Formula; Space group; Theory; Result
Sr2AgPdNi8; P-6m2; MACE-MPA-0 (machine-learned potential); "Voigt–Reuss–Hill shear modulus 43.60 GPa; Young's modulus (Voigt–Reuss–Hill average) 113.6 GPa; elastic stiffness constant C11 134.2 GPa; elastic stiffness constant C12 60.21 GPa; elastic stiffness constant C13 75.99 GPa; elastic stiffness constant C33 192.4 GPa"
Ga2AlN2P; Imm2; r2SCAN meta-GGA; hole eff. mass (directional harmonic avg.) 0.441 mₑ